Relaxed structures from a DFT study of Ge on C's site at the 90° Shockley partial in C (Fd-3m)

They can include metastable forms and reference structures, such as a clean host or a free molecule. Learned potentials proposed many of the starting structures, and made any amorphous part.

The defect in the dipole's cell (C575Ge), relaxed in r2SCAN:
576
Lattice="12.3639 -12.4029 0.0097 13.8274 12.4029 -0.0127 0 0 10.0687" pbc="T T T"
C 12.926 -10.568 0.017
C 14.337 -10.036 0.017
C 9.918 -8.521 0.015
C 14.278 -8.492 0.012
C 11.366 -7.99 0.013
C 15.701 -7.961 0.009
C 6.922 -6.454 0.014
C 11.342 -6.438 0.01
C 15.688 -6.435 0.007
C 8.397 -5.922 0.005
C 12.8 -5.924 0.009
C 12.819 -4.379 0.008
C 17.147 -4.412 0.007
C 14.285 -3.874 0.006
C 18.594 -3.929 0.019
C 5.4 -3.839 0.006
C 9.898 -3.84 0.006
C 18.632 -2.402 0.029
C 22.83 -2.428 0.003
C 9.96 -2.286 0.008
C 14.353 -2.332 0.004
C 2.359 -1.811 0.016
C 11.476 -1.79 0.007
C 2.195 -0.244 0.033
C 11.626 -0.245 0.017
C 0.707 0.265 0.016
C 4.979 0.319 0.046
C 13.109 0.258 0.004
C 13.242 1.805 0.01
C 22.416 1.763 0.023
C 4.833 1.894 0.007
C 8.995 1.929 0.018
C 14.722 2.311 0.009
C 23.833 2.329 0.015
C 10.428 2.376 0.007
C 19.277 3.827 0.019
C 10.484 3.901 0.005
C 14.809 3.859 0.004
C 11.931 4.394 0.003
C 16.297 4.367 0.003
C 20.763 4.358 0.009
C 7.638 5.945 -0.002
C 11.954 5.925 0.003
C 16.315 5.928 0.004
C 9.08 6.433 0.011
C 13.399 6.44 0.001
C 17.782 6.466 0.012
C 9.077 7.941 0.025
C 13.383 7.982 -0.001
C 17.763 8.023 0.004
C 10.504 8.457 -0.001
C 14.82 8.507 -0.001
C 14.756 10.054 -0.001
C 11.859 10.539 -0.008
C 20.079 -1.95 0.124
C 19.287 2.22 0.078
C 8.774 0.448 0.174
C 20.415 -0.481 0.429
C 7.272 0.459 0.843
C 21.907 -0.456 1.099
C 6.945 1.945 1.139
C 7.662 -3.81 1.234
C 7.674 -2.23 1.204
C 9.263 -1.739 1.25
C 18.098 -0.325 1.23
C 15.292 0.238 1.24
C 8.325 2.475 1.248
C 5.481 4.458 1.231
C 10.765 -10.587 1.275
C 12.184 -10.051 1.276
C 12.111 -8.503 1.271
C 16.425 -8.469 1.261
C 9.153 -8.024 1.271
C 13.546 -7.98 1.27
C 9.132 -6.447 1.266
C 13.526 -6.439 1.268
C 17.842 -6.44 1.255
C 19.285 -5.959 1.265
C 6.18 -5.932 1.271
C 10.605 -5.924 1.268
C 14.971 -5.925 1.266
C 19.292 -4.461 1.277
C 10.619 -4.364 1.267
C 14.992 -4.392 1.265
C 6.17 -4.341 1.26
C 20.724 -3.977 1.316
C 12.103 -3.86 1.267
C 16.444 -3.895 1.264
C 16.504 -2.359 1.261
C 3.127 -2.315 1.277
C 12.171 -2.314 1.268
C 22.122 -1.954 1.265
C 17.955 -1.885 1.268
C 4.588 -1.757 1.284
C 13.661 -1.809 1.262
C 13.795 -0.265 1.256
C 4.435 -0.196 1.344
C 9.514 -0.189 1.312
C 24.747 0.243 1.251
C 2.891 0.295 1.304
C 10.97 0.282 1.283
C 11.097 1.831 1.27
C 15.44 1.782 1.255
C 2.714 1.857 1.269
C 21.556 2.223 1.278
C 12.558 2.328 1.267
C 16.974 2.274 1.255
C 4.101 2.405 1.259
C 17.031 3.835 1.257
C 21.501 3.822 1.264
C 12.633 3.871 1.263
C 8.345 3.959 1.258
C 18.53 4.343 1.274
C 9.784 4.424 1.262
C 14.1 4.38 1.262
C 9.8 5.933 1.268
C 14.123 5.926 1.261
C 18.532 5.933 1.265
C 11.237 6.438 1.263
C 15.583 6.444 1.26
C 11.226 7.962 1.262
C 15.564 7.998 1.259
C 12.649 8.491 1.258
C 17.018 8.536 1.261
C 12.592 10.031 1.253
C 14.003 10.567 1.256
C 13.857 12.137 1.256
C 20.723 -2.486 1.355
C 19.902 1.693 1.359
C 19.554 0.147 1.471
C 7.369 -0.157 2.317
C 22.5 0.194 2.444
C 6.205 2.471 2.435
C 12.932 -10.567 2.532
C 14.34 -10.033 2.535
C 9.912 -8.526 2.527
C 14.279 -8.493 2.529
C 11.364 -7.994 2.528
C 15.701 -7.968 2.525
C 6.92 -6.46 2.527
C 11.341 -6.44 2.526
C 15.687 -6.442 2.523
C 8.393 -5.921 2.521
C 12.8 -5.925 2.526
C 17.124 -5.94 2.518
C 12.82 -4.38 2.524
C 17.137 -4.43 2.522
C 8.396 -4.336 2.511
C 18.576 -3.967 2.527
C 14.285 -3.874 2.523
C 5.432 -3.813 2.523
C 9.892 -3.835 2.525
C 18.595 -2.483 2.536
C 22.829 -2.412 2.529
C 9.943 -2.277 2.53
C 14.353 -2.332 2.52
C 5.39 -2.216 2.515
C 2.35 -1.812 2.529
C 11.47 -1.786 2.531
C 15.818 -1.836 2.515
C 7.02 -1.695 2.451
C 15.944 -0.287 2.501
C 24.042 -0.296 2.484
C 2.189 -0.244 2.539
C 11.62 -0.244 2.545
C 17.404 0.184 2.472
C 0.714 0.265 2.523
C 13.116 0.26 2.529
C 17.655 1.735 2.535
C 13.252 1.805 2.522
C 22.351 1.761 2.503
C 4.808 1.943 2.526
C 8.963 1.879 2.517
C 14.744 2.31 2.517
C 23.809 2.321 2.512
C 10.411 2.353 2.524
C 19.265 3.817 2.55
C 10.475 3.89 2.521
C 14.817 3.858 2.517
C 6.202 3.966 2.472
C 11.927 4.388 2.52
C 16.304 4.365 2.518
C 20.759 4.351 2.525
C 7.631 4.453 2.509
C 11.952 5.922 2.52
C 16.321 5.927 2.517
C 7.639 5.951 2.52
C 9.083 6.432 2.531
C 13.398 6.438 2.518
C 17.795 6.455 2.519
C 9.081 7.934 2.546
C 13.381 7.98 2.516
C 17.777 8.033 2.515
C 10.502 8.463 2.526
C 14.818 8.506 2.516
C 14.753 10.052 2.514
C 11.853 10.543 2.509
C 19.978 -1.956 2.646
C 8.82 0.318 2.553
C 19.255 2.23 2.582
C 5.028 0.448 2.698
C 19.651 -0.469 2.937
C 6.519 0.455 3.376
C 18.144 -0.455 3.61
C 21.95 -0.323 3.736
C 6.848 1.934 3.671
C 10.752 -10.589 3.781
C 12.178 -10.053 3.787
C 12.108 -8.505 3.787
C 16.423 -8.464 3.788
C 9.162 -8.007 3.786
C 13.544 -7.982 3.787
C 9.138 -6.44 3.781
C 13.524 -6.441 3.785
C 17.844 -6.44 3.774
C 19.285 -5.952 3.787
C 6.179 -5.934 3.784
C 10.607 -5.92 3.783
C 14.969 -5.929 3.782
C 19.293 -4.451 3.796
C 10.622 -4.364 3.782
C 14.989 -4.398 3.782
C 6.169 -4.345 3.778
C 20.728 -3.966 3.817
C 12.105 -3.86 3.782
C 16.436 -3.906 3.78
C 7.658 -3.811 3.769
C 20.72 -2.464 3.849
C 16.489 -2.382 3.778
C 3.118 -2.325 3.78
C 12.175 -2.315 3.783
C 7.666 -2.227 3.751
C 17.924 -1.937 3.766
C 22.094 -1.9 3.778
C 4.556 -1.758 3.779
C 13.664 -1.809 3.779
C 9.224 -1.739 3.809
C 13.799 -0.264 3.78
C 4.286 -0.189 3.841
C 15.286 0.239 3.766
C 24.737 0.245 3.754
C 2.841 0.289 3.807
C 10.921 0.288 3.817
C 20.128 1.726 3.818
C 11.088 1.831 3.786
C 15.435 1.786 3.776
C 2.709 1.86 3.787
C 12.557 2.326 3.778
C 16.959 2.284 3.775
C 21.594 2.292 3.781
C 4.101 2.42 3.787
C 8.289 2.394 3.759
C 17.026 3.842 3.78
C 8.328 3.922 3.767
C 12.633 3.87 3.778
C 21.53 3.851 3.778
C 9.774 4.406 3.779
C 14.1 4.379 3.776
C 18.525 4.354 3.789
C 5.484 4.455 3.752
C 9.794 5.924 3.784
C 14.123 5.924 3.775
C 18.53 5.935 3.779
C 11.235 6.431 3.778
C 15.583 6.441 3.775
C 11.225 7.956 3.777
C 15.563 7.995 3.773
C 12.649 8.49 3.774
C 17.014 8.531 3.771
C 12.593 10.034 3.77
C 14.005 10.568 3.771
C 13.86 12.137 3.761
C 9.368 -0.194 3.857
C 20.5 0.167 3.973
C 6.427 -0.175 4.83
C 9.915 -8.521 5.045
C 14.277 -8.492 5.047
C 11.364 -7.991 5.046
C 15.701 -7.961 5.043
C 6.922 -6.454 5.043
C 11.341 -6.438 5.043
C 15.688 -6.436 5.042
C 8.396 -5.922 5.037
C 12.799 -5.924 5.043
C 17.129 -5.93 5.035
C 12.819 -4.38 5.042
C 17.147 -4.413 5.04
C 8.402 -4.344 5.027
C 14.285 -3.874 5.04
C 5.4 -3.84 5.036
C 9.898 -3.84 5.039
C 22.827 -2.425 5.034
C 5.342 -2.287 5.027
C 9.959 -2.286 5.041
C 14.353 -2.332 5.037
C 2.358 -1.811 5.05
C 11.476 -1.79 5.04
C 15.825 -1.838 5.03
C 6.796 -1.72 4.962
C 15.988 -0.296 4.999
C 24.089 -0.291 5.013
C 11.626 -0.245 5.049
C 17.545 0.186 4.957
C 22.644 0.187 4.977
C 13.109 0.258 5.034
C 17.69 1.73 5.005
C 13.242 1.805 5.034
C 22.398 1.762 5.027
C 4.833 1.894 5.041
C 19.284 2.222 5.017
C 14.723 2.311 5.027
C 23.822 2.329 5.03
C 10.428 2.376 5.04
C 6.207 2.451 4.968
C 19.273 3.826 5.042
C 10.484 3.901 5.039
C 14.81 3.859 5.034
C 6.197 3.956 5.001
C 7.631 4.443 5.024
C 11.931 4.394 5.037
C 16.298 4.366 5.036
C 20.76 4.359 5.035
C 7.638 5.945 5.032
C 11.954 5.925 5.037
C 16.316 5.927 5.034
C 9.08 6.434 5.046
C 13.399 6.44 5.034
C 17.784 6.463 5.03
C 13.383 7.982 5.033
C 17.764 8.021 5.028
C 10.503 8.459 5.032
C 14.82 8.507 5.033
C 14.756 10.054 5.032
C 11.856 10.54 5.024
C 12.925 -10.568 5.05
C 14.337 -10.036 5.052
C 18.593 -3.93 5.052
C 18.632 -2.404 5.058
C 20.079 -1.954 5.141
C 2.194 -0.245 5.067
C 0.707 0.265 5.051
C 4.979 0.319 5.081
C 8.995 1.929 5.052
C 9.077 7.942 5.058
C 8.774 0.448 5.208
C 20.406 -0.489 5.423
C 7.272 0.459 5.877
C 21.899 -0.456 6.119
C 7.675 -2.228 6.237
C 20.039 1.644 6.189
C 6.945 1.945 6.173
C 10.753 -10.589 6.303
C 12.177 -10.052 6.307
C 12.108 -8.505 6.305
C 16.425 -8.469 6.296
C 9.15 -8.023 6.303
C 13.544 -7.981 6.304
C 9.132 -6.443 6.299
C 13.525 -6.44 6.302
C 17.842 -6.44 6.289
C 19.285 -5.958 6.3
C 6.182 -5.921 6.3
C 10.604 -5.924 6.302
C 14.971 -5.926 6.3
C 19.291 -4.459 6.311
C 10.619 -4.363 6.301
C 14.991 -4.393 6.299
C 6.171 -4.337 6.292
C 20.723 -3.973 6.349
C 12.102 -3.86 6.301
C 16.444 -3.897 6.297
C 7.664 -3.806 6.267
C 16.502 -2.362 6.294
C 3.128 -2.316 6.309
C 12.169 -2.314 6.301
C 17.956 -1.886 6.3
C 22.12 -1.95 6.295
C 4.588 -1.757 6.317
C 13.657 -1.812 6.295
C 9.264 -1.737 6.283
C 13.789 -0.267 6.286
C 18.092 -0.328 6.261
C 9.514 -0.189 6.346
C 15.279 0.232 6.267
C 24.739 0.243 6.283
C 2.891 0.295 6.339
C 10.971 0.282 6.316
C 11.098 1.831 6.302
C 15.415 1.783 6.27
C 2.713 1.856 6.303
C 21.566 2.205 6.268
C 12.559 2.328 6.297
C 16.92 2.263 6.273
C 4.1 2.405 6.294
C 8.325 2.475 6.283
C 17.022 3.84 6.295
C 21.497 3.829 6.289
C 12.633 3.871 6.296
C 8.346 3.96 6.292
C 9.784 4.424 6.297
C 14.098 4.38 6.293
C 18.524 4.395 6.294
C 5.481 4.459 6.265
C 9.8 5.934 6.302
C 14.123 5.926 6.293
C 18.522 5.957 6.28
C 11.237 6.438 6.296
C 15.583 6.445 6.292
C 11.225 7.964 6.296
C 15.564 7.998 6.292
C 12.649 8.491 6.292
C 17.018 8.535 6.291
C 12.591 10.032 6.286
C 14.002 10.567 6.289
C 13.853 12.137 6.289
C 20.721 -2.479 6.385
C 4.435 -0.196 6.378
C 19.569 0.132 6.468
C 7.37 -0.157 7.351
C 8.402 -4.328 7.546
C 5.39 -2.215 7.549
C 15.803 -1.849 7.549
C 7.021 -1.694 7.485
C 15.917 -0.316 7.532
C 24.038 -0.298 7.518
C 17.35 0.148 7.501
C 22.491 0.189 7.483
C 22.347 1.75 7.537
C 23.802 2.317 7.544
C 6.205 2.471 7.47
C 6.202 3.966 7.507
C 7.632 4.454 7.543
C 17.775 8.037 7.549
C 14.818 8.506 7.55
C 14.752 10.052 7.547
C 11.852 10.543 7.543
C 12.928 -10.568 7.566
C 14.338 -10.034 7.568
C 9.906 -8.529 7.561
C 14.277 -8.493 7.563
C 11.36 -7.996 7.562
C 15.701 -7.968 7.559
C 6.939 -6.431 7.562
C 11.339 -6.442 7.56
C 15.687 -6.442 7.558
C 8.401 -5.904 7.555
C 12.798 -5.927 7.56
C 17.124 -5.939 7.552
C 12.818 -4.383 7.559
C 17.137 -4.429 7.557
C 18.577 -3.964 7.562
C 14.281 -3.878 7.557
C 5.433 -3.811 7.558
C 9.894 -3.83 7.56
C 18.596 -2.479 7.572
C 22.828 -2.41 7.562
C 9.945 -2.274 7.564
C 14.346 -2.34 7.554
C 2.35 -1.813 7.563
C 11.47 -1.785 7.565
C 2.188 -0.244 7.573
C 11.62 -0.243 7.579
C 0.711 0.265 7.556
C 8.821 0.319 7.587
C 13.114 0.259 7.563
C 17.461 1.661 7.558
C 13.247 1.805 7.556
C 4.808 1.943 7.56
C 8.964 1.879 7.551
C 14.73 2.311 7.55
C 10.413 2.353 7.558
C 10.476 3.89 7.556
C 14.811 3.86 7.551
C 19.266 4.023 7.582
C 11.928 4.388 7.555
C 16.297 4.369 7.551
C 20.77 4.403 7.559
C 11.952 5.922 7.554
C 16.317 5.932 7.551
C 7.639 5.952 7.555
C 9.082 6.434 7.566
C 13.398 6.438 7.552
C 17.79 6.467 7.554
C 9.08 7.938 7.58
C 13.381 7.98 7.55
C 10.501 8.464 7.559
C 19.978 -1.949 7.684
C 5.028 0.447 7.732
Ge 19.225 2.204 7.665
C 19.657 -0.459 7.991
C 6.519 0.455 8.411
C 18.134 -0.451 8.645
C 6.848 1.934 8.705
C 10.748 -10.591 8.819
C 12.175 -10.054 8.822
C 12.107 -8.506 8.821
C 16.423 -8.464 8.822
C 9.162 -8.007 8.823
C 13.543 -7.983 8.821
C 9.14 -6.437 8.817
C 13.524 -6.442 8.819
C 17.844 -6.439 8.809
C 19.285 -5.951 8.822
C 6.181 -5.921 8.825
C 10.608 -5.92 8.819
C 14.968 -5.929 8.817
C 10.622 -4.363 8.817
C 14.988 -4.399 8.817
C 19.293 -4.449 8.831
C 6.171 -4.34 8.816
C 12.105 -3.86 8.817
C 16.435 -3.906 8.815
C 7.66 -3.807 8.805
C 16.487 -2.383 8.813
C 3.118 -2.325 8.816
C 12.173 -2.316 8.818
C 7.667 -2.225 8.786
C 17.924 -1.935 8.803
C 22.099 -1.904 8.819
C 4.556 -1.758 8.814
C 13.66 -1.811 8.815
C 9.225 -1.738 8.843
C 13.794 -0.266 8.818
C 21.961 -0.337 8.789
C 15.274 0.233 8.805
C 24.736 0.243 8.79
C 2.841 0.289 8.841
C 11.089 1.831 8.822
C 15.405 1.787 8.828
C 2.708 1.86 8.821
C 12.558 2.326 8.816
C 16.897 2.273 8.822
C 4.1 2.42 8.821
C 8.29 2.394 8.793
C 17.013 3.849 8.811
C 8.328 3.922 8.801
C 12.632 3.87 8.814
C 21.53 3.854 8.823
C 9.775 4.406 8.813
C 14.098 4.379 8.812
C 18.517 4.414 8.838
C 5.484 4.455 8.786
C 9.794 5.924 8.818
C 14.123 5.925 8.811
C 18.518 5.965 8.835
C 11.235 6.431 8.813
C 15.582 6.443 8.811
C 11.225 7.956 8.812
C 15.562 7.995 8.808
C 12.649 8.49 8.808
C 17.013 8.531 8.809
C 12.593 10.033 8.804
C 14.005 10.568 8.805
C 13.859 12.137 8.795
C 20.727 -3.962 8.854
C 20.72 -2.458 8.89
C 4.286 -0.189 8.875
C 9.369 -0.193 8.892
C 10.922 0.289 8.852
C 21.634 2.28 8.863
C 20.529 0.136 9.075
C 20.265 1.64 9.056
C 6.427 -0.175 9.865
C 6.796 -1.72 9.997
C 15.987 -0.295 10.036
C 17.542 0.188 9.996
C 22.655 0.183 10.025
C 17.681 1.73 10.047
C 6.206 2.451 10.002
C 6.197 3.956 10.035
C 17.129 -5.93 10.07
C 8.402 -4.344 10.063
C 5.342 -2.286 10.064
C 15.825 -1.837 10.066
C 24.095 -0.293 10.053
C 7.631 4.443 10.058
